Computed values

r2SCAN+U predicts that KNiCoF6 in Pmmm has a formation energy from the elements of -2.4 eV/atom. G0W0@r2SCAN gives KH4BO4 in I-4 (start: r²SCAN) a lowest direct QP gap from one-shot GW starting from r2SCAN of 9.04 eV and an energy of the minimum direct gap above Eg in r²SCAN-based G₀W₀ of 0.00 eV. DFT-PBE predicts that NiMnF6 in R-3 has an average volume per atom of 12 Å³/atom. DFT-r2SCAN gives LaFe2P2 in I4/mmm a density of 6.14 g/cm3, an energy above the lowest-energy combination of other phases of 7 meV/atom, a cohesion energy of 4.92 eV/atom and an electronic density of states at the Fermi level N(EF) of 0.42 per eV per atom. r2SCAN+rVV10 gives Ra5SnSbI3 in Cm a calculated Eg of 0.3 eV. r2SCAN+U predicts that FeMoO3 in R3c has an average volume per atom of 11 Å³/atom. DFT-PBE predicts that Pd3In in P63/mmc has an average volume per atom of 16 Å³/atom. r2SCAN+U predicts that MgV3O4 in R3m has a largest local moment of 2.16 Bohr magnetons, a μ0M of 0.00 T and an energy gain of the FM state over the most stable alternative spin configuration of -426.4 meV per magnetic atom. DFT-r2SCAN gives L12 Mn3Ir a density of 10.66 g/cm3, an energy above the lowest-energy combination of other phases of -57 meV/atom, a cohesion energy of 4.57 eV/atom and an electronic density of states at the Fermi level N(EF) of 0.37 per eV per atom. When Mn3Ir (Pm-3m) is measured, the density is 11070 kg/m³ (L12 (AuCu3 type)). HSE06+D3 gives Cs2BeHBr3 in Pnma a total magnetic moment per atom of 0.0 μ_B/atom. HISS predicts that Tl2PdBr6 in Fm-3m has a calculated bandgap energy Eg from HISS of 1.54 eV and a calculated Eg^dir − Eg (HISS) of 0.00 eV. r2SCAN+rVV10 predicts that HfSe4 in C2/c (no spin) has a calculated smallest direct band-gap energy Eg,dir of 0.81 eV.